First-principles data

## YbMnF₇ in P2₁, monoclinic
r2SCAN+U results
sizes of spin moments (with spin-orbit coupling, Yb): 0.89 μB
sizes of spin moments (with spin-orbit coupling, Mn): 2.47 μB
net spin moment (with spin-orbit coupling): 2.08 μB per formula unit

## Co₄AmO₈ in C2/m, monoclinic
r2SCAN+U results
sizes of spin moments (with spin-orbit coupling, Am): 4.65 μB
net spin moment (with spin-orbit coupling): 4.86 μB per formula unit

## CoPtP in F-43m, cubic
r²SCAN results
sizes of spin moments (with spin-orbit coupling, Co): 1.07 μB

## CoRu₅Ir₆ in Immm, orthorhombic
r²SCAN results
sizes of spin moments (with spin-orbit coupling, Co): 1.98 μB
sizes of spin moments (with spin-orbit coupling, Ru): 0.21 μB

## PaPo₂ in Immm, orthorhombic
r2SCAN+rVV10 results
sizes of spin moments (with spin-orbit coupling, Pa): 1.10 μB

## TlBa₂Cr₂F₁₁ in I4/mmm, tetragonal
r2SCAN+U results
sizes of spin moments (with spin-orbit coupling, Cr): 2.38 μB

## EuBi(PO₄)₂ in I-4m2, tetragonal
r²SCAN results
sizes of spin moments (with spin-orbit coupling, Eu): 5.94 μB
net spin moment (with spin-orbit coupling): 5.98 μB per formula unit

## MnAg₃Au₄ in I4/mmm, tetragonal
r²SCAN results
sizes of spin moments (with spin-orbit coupling, Mn): 4.32 μB
net spin moment (with spin-orbit coupling): 4.48 μB per formula unit

## Ni₅Pt₄Cu₄ in I4/m, tetragonal
r²SCAN results
sizes of spin moments (with spin-orbit coupling, Ni): 0.85 μB
sizes of spin moments (with spin-orbit coupling, Pt): 0.22 μB
net spin moment (with spin-orbit coupling): 4.79 μB per formula unit

## Hf₃FeGa₃Ge₂ in P-62m, hexagonal
r²SCAN results
sizes of spin moments (with spin-orbit coupling, Fe): 1.21 μB

## ScHfAl₂ in P4/mmm, tetragonal
r²SCAN results
sizes of spin moments (with spin-orbit coupling, Sc): 0.38 μB
sizes of spin moments (with spin-orbit coupling, Hf): 0.41 μB

## Y₂Zr₂GaSb in I4mm, tetragonal
r²SCAN results
sizes of spin moments (with spin-orbit coupling, Y): 0.24 μB
sizes of spin moments (with spin-orbit coupling, Zr): 0.51 μB
net spin moment (with spin-orbit coupling): 2.82 μB per formula unit